First-principles data

* O(ads) on bare TiN(100), atomic adsorption, at an adsorbate coverage of 0.86 per square nanometre: r2SCAN+rVV10 (remark: a bond of the surface opens) surface deformation energy 1.70 eV, interaction energy between the deformed adsorbate and the deformed surface -7.85 eV, nonlocal correlation contribution to the adsorption energy (dispersion) -0.03 eV, ΔZPE_ads 0.07 eV, highest harmonic vibrational frequency of the adsorbate 975 1/cm
* bare RuAl(110), N atom (in C2H5N; bonded to 2 C, and to Al and Ru of the surface) of reacted Ta(NMe2)5 (split into C8H24N4Ta (on Al and Ru), C2H5N (on Al and Ru) and H (on Ru)), coverage 1.00 per nm²: r2SCAN ΔSCF on r2SCAN+rVV10 geometries (remark: not checked against measurements; other products may be lower) N 1s photoemission binding-energy shift ΔE_b from N bonded to 2 C and Ta in gas-phase PDMAT (averaged over the molecule's inequivalent atoms of this type), corrected by adding the surface's pre-adsorption work function 0.73 eV, initial-state part of the N 1s shift (relative to N bonded to 2 C and Ta in gaseous Ta(NMe2)5, the mean over its unlike such atoms, after adding the adsorbate-free surface's work function) 3.05 eV, final-state (screening) part of the N 1s shift (relative to N bonded to 2 C and Ta in gaseous Ta(NMe2)5, the mean over its unlike such atoms, after adding the adsorbate-free surface's work function) -2.32 eV
* adsorbate-free Mo(110), Si atom (in ClSi; bonded to Cl, and to 4 Mo of the surface) of reacted SiCl4 (split into ClSi (on Mo) and 3 × Cl (on Mo)), surface concentration Γ = 0.89 nm⁻²: RPBE ΔSCF on r2SCAN+rVV10 geometries (remark: its lab check passed, but had no case like this; other products may be lower) Fermi-referenced Si 2p3/2 XPS binding energy calibrated to a single measured peak 99.19 eV
* (O2)_i in low-density a-InGaZnO4 (ρ = 4.75 g cm⁻³), site beside a cavity, triplet O2 when q = 0, no metal–O bond at either end: DFT (r2SCAN) (remark: a learned potential made the glass; not checked against measurements, and a related check on crystals missed; one site in one model; in a larger cell the conduction band may take its electrons; includes a lasting rearrangement of the glass) effective correlation energy U 0.75 eV
* gas-phase ion-pair formation e⁻ + AlCl3(SMe2) → AlCl2(SMe2)⁺ + Cl⁻ + e⁻: CCSD(T)//ωB97X-D3(BJ) (remark: not checked against measurements) thermodynamic threshold energy at 0 K 7.73 eV
* reaction Ti(N(CH3)2)2Cl2(g) + 3 SiH2Cl2(g) → TiSi2(s) + 2 CH3NCH2(g) + SiCl2(g) + H2(g) + 6 HCl(g): CCSD(T) with measured sublimation enthalpies and rev-vdW-DF2's formation energy of the solid ΔH_rxn(298 K) 8.06 eV
* amorphous TiO2 with 4.1 OH/nm², reaction Mo(MeCp)(CO)2(NO) → Mo(CO)2(NO)* + MeCp* (Mo(MeCp)(CO)2(NO) = dicarbonyl(methylcyclopentadienyl)(nitrosyl)molybdenum), 1.46 nm² surface unit cell, gas-phase pressure of 10 Pa: transition-state theory on r2SCAN+rVV10 (remark: this method missed its lab check on sticking probabilities; a lower path may exist; one patch of a glass that a learned potential made; the saddle may be that of another motion; with estimated vibrations) log10 of the prefactor of the reaction from the adsorbed state in s⁻¹ at 250 °C 12.8, log10 of the first-order rate constant for reaction of the adsorbed species, in s⁻¹, at 250 °C -4.5
* the first intermediate in the aqueous cleavage of the Si-N bond of Si(OSiH3)(NH2)2-NHSiH3 (a cluster model of silicon oxynitride) by HF, 3 further explicit waters, etchant at 1 mol/L, associative path; at this point: adduct: B3LYP-D4/C-PCM Si-N bond distance (bond to the leaving group) 1.730 Å, d(Si–F) of the new bond 1.732 Å, angle of the new bond relative to the bond to the leaving group 91 °